Compound; Case; Functional; Remark; Result
aqueous ZrF3-OZr(OH)3 + HF2⁻ reaction (Zr–O cleavage, ZrO2 cluster model); extra explicit waters: 3, etchant: 1 M, path: new group binds to the metal first; ωB97M-V/C-PCM//B3LYP-D4; "this method missed its lab check; includes the metal's uptake of water; the metal may hold too few waters; forms with a further bridge, which can be much lower, were left out"; "Gibbs energy change ΔG for forming the prereaction complex from the separated reactants at 25 °C -132.3 kJ mol⁻¹; G(TS2) − G(separated reactants), Zr–F forming, Zr–O breaking, 25 °C -161.3 kJ mol⁻¹"
reaction SiF3-OZr(OH)3 + H3PO4 (aqueous Si–O cleavage, Zr silicate cluster model); 3 additional explicit H₂O, etchant at 1 mol L⁻¹, associative reaction path; LC-ωPBE-D3(BJ)/SMD//B3LYP-D4; "this method missed its lab check; includes the metal's uptake of water; the metal may hold too few waters; forms with a further bridge, which can be much lower, were left out"; "Gibbs energy change ΔG for forming the prereaction complex from the separated reactants at 25 °C -51.6 kJ mol⁻¹; first transition-state free energy referenced to the reactants at infinite separation (silicon–oxygen bond formation, 25 °C) -16.4 kJ mol⁻¹; free-energy difference at 25 °C (first intermediate, an adduct, minus separated reactants) -59.1 kJ mol⁻¹; ΔG‡ of TS2 (2 H transfers) measured from the separated reactants at 25 °C -22.0 kJ mol⁻¹; Gibbs free energy of the second intermediate (adduct) relative to the separated reactants at 25 °C -36.0 kJ mol⁻¹; Gibbs free energy change from the separated reactants to the product complex at 25 °C -0.1 kJ mol⁻¹"
aqueous cleavage of the Si-Si bond of Si(OH)3-SiH2PH2 (a cluster model of phosphorus-doped silicon) by F⁻; 3 additional explicit H₂O, etchant at 1 mol L⁻¹, associative reaction path; LC-ωPBE-D3(BJ)/SMD//B3LYP-D4; this method missed its lab check; "Gibbs energy change ΔG for forming the prereaction complex from the separated reactants at 25 °C 15.9 kJ mol⁻¹; first transition-state free energy referenced to the reactants at infinite separation (silicon–fluorine bond formation, 25 °C) 47.5 kJ mol⁻¹; free energy of the adduct intermediate relative to the isolated reactants at 25 °C 39.0 kJ mol⁻¹; G(TS2) − G(separated reactants) for Si–Si cleavage with H transfer at 25 °C 67.5 kJ mol⁻¹; Gibbs free energy change from the separated reactants to the product complex at 25 °C -65.1 kJ mol⁻¹"
the aqueous cleavage of the Ge-O bond of GeF3-OSi(OH)3 (a cluster model of a silicate of Ge) by H2O2 (keeping its O-O bond); 3 further explicit waters, etchant at 1 mol/L, associative path; ωB97M-V/C-PCM//B3LYP-D4; this method missed its lab check; "Gibbs energy change ΔG for forming the prereaction complex from the separated reactants at 25 °C 26.8 kJ mol⁻¹; free-energy difference at 25 °C (first intermediate, an adduct, minus separated reactants) -13.1 kJ mol⁻¹; relative free energy of TS2 at 25 °C (Ge-O bond formation, separated reactants taken as zero) -11.8 kJ mol⁻¹; Gibbs free energy of the second intermediate (adduct) relative to the separated reactants at 25 °C -31.0 kJ mol⁻¹; relative free energy of TS3 (2 H transfers, 25 °C, isolated reactants = 0) -7.4 kJ mol⁻¹; ΔG(separated reactants → adduct IM3) at 25 °C -20.7 kJ mol⁻¹"
Si-H bond scission in Si(SiH3)(OH)2-H by HF2⁻ and NH4⁺ in aqueous solution (model of silicon); 1 M pre-complexed etchant, +3 explicit H2O, associative route; r²SCAN-D4/SMD//B3LYP-D4; this method missed its lab check; "Gibbs energy change ΔG for forming the prereaction complex from the separated reactants at 25 °C 7.0 kJ mol⁻¹; first transition-state free energy referenced to the reactants at infinite separation (silicon–fluorine bond formation, 25 °C) 45.8 kJ mol⁻¹; free energy of the adduct intermediate relative to the isolated reactants at 25 °C 26.8 kJ mol⁻¹; G_TS2 − ΣG(isolated reactants) at 25 °C (cleavage of the Si–H bond accompanied by 2 H transfers) 38.1 kJ mol⁻¹; Gibbs free energy change from the separated reactants to the product complex at 25 °C -95.8 kJ mol⁻¹"
the aqueous oxidation of the Si-Si bond of SiF3-SiH2CH3 (a cluster model of carbon-doped silicon) by H2O2; 3 further explicit waters, etchant at 1 mol/L, multistep oxidation; PBE0-D3(BJ)/SMD//B3LYP-D4; this method missed its lab check; "Gibbs energy change ΔG for forming the prereaction complex from the separated reactants at 25 °C 31.7 kJ mol⁻¹; free energy of the adduct intermediate relative to the isolated reactants at 25 °C 36.5 kJ mol⁻¹; Gibbs free energy of TS2 (Si–O formation, Si–Si and O–O cleavage, H transfer) relative to the separated reactants at 25 °C 57.5 kJ mol⁻¹; Gibbs free energy change from the separated reactants to the product complex at 25 °C -511.7 kJ mol⁻¹"
GeH(OH)2-GeH3 germanium cluster model with its Ge-Ge bond oxidized by H2O2 and F⁻ in aqueous solution; stepwise oxidation mechanism, with 3 additional explicit waters, etchant as a preformed complex at 1 M; ωB97M-V/SMD//B3LYP-D4; this method missed its lab check; "Gibbs energy change ΔG for forming the prereaction complex from the separated reactants at 25 °C 17.4 kJ mol⁻¹; G(TS1) − ΣG(isolated reactants) at 25 °C (Ge–O bond formation and 2 H transfers) 70.6 kJ mol⁻¹; free energy of the adduct intermediate relative to the isolated reactants at 25 °C 55.0 kJ mol⁻¹; Gibbs free energy of TS2 (Ge–O formation, Ge–Ge and O–O cleavage, H transfer) relative to the separated reactants at 25 °C 128.4 kJ mol⁻¹; Gibbs free energy change from the separated reactants to the product complex at 25 °C -370.1 kJ mol⁻¹"
wet-etch cleavage of the Si-C bond of Si(OH)3-C6H5 by HF in water (cluster stand-in for an as-deposited or plasma-exposed low-k film); 3 extra explicit H2O, [etchant] = 1 M, direct route, no adduct; LC-ωPBE-D3(BJ)/SMD//B3LYP-D4; this method missed its lab check; "Gibbs energy change ΔG for forming the prereaction complex from the separated reactants at 25 °C 10.1 kJ mol⁻¹; free energy of activation for step 1 (hydrogen transfer) relative to the separate reactants at 25 °C 126.3 kJ mol⁻¹; Gibbs energy change on forming the intermediate (bond not yet broken) from the isolated reactants at 25 °C 101.3 kJ mol⁻¹; Gibbs energy of the second transition state relative to the separated reactants (Si-F forms and Si-C breaks, 25 °C) 129.2 kJ/mol; Gibbs free energy change from the separated reactants to the product complex at 25 °C -94.6 kJ mol⁻¹"